Task: estimate the r2SCAN + T-matrix and Boltzmann transport result for Hf on Ga's site in zinc-blende GaSb (F-43m) (charge +1, no free-carrier scattering, 1e20 defects/cm³) (remark: this method missed its lab check on dopants that give free carriers).
Answer: average phonon-defect relaxation rate 1/τ at 0.5 THz, mass mismatch only 0.052 ns⁻¹, average phonon-defect relaxation rate 1/τ at 1 THz, mass mismatch only 2.0 ns⁻¹, average phonon-defect relaxation rate 1/τ at 1.5 THz, mass mismatch only 38 ns⁻¹, average phonon-defect relaxation rate 1/τ at 2 THz, mass mismatch only 17 ns⁻¹ and average phonon-defect relaxation rate 1/τ at 3 THz, mass mismatch only 3.5 ns⁻¹

Q: What does PBEsol (partly with r2SCAN force constants) + T-matrix and Boltzmann transport give for $\mathrm{Zr_{Al}}$ in AlSb (N$_{defect}$ = 1e20 cm^-3, charge state +1, free-carrier scattering omitted) (remark: the same calculation in r2SCAN missed its lab check on dopants that give free carriers)?
A: The average phonon-defect relaxation rate 1/τ at 0.5 THz, mass mismatch only is 0.025 ns⁻¹, the average phonon-defect relaxation rate 1/τ at 1 THz, mass mismatch only is 0.73 ns⁻¹, the average phonon-defect relaxation rate 1/τ at 1.5 THz, mass mismatch only is 15 ns⁻¹, the average phonon-defect relaxation rate 1/τ at 2 THz, mass mismatch only is 14 ns⁻¹ and the average phonon-defect relaxation rate 1/τ at 3 THz, mass mismatch only is 3.5 ns⁻¹.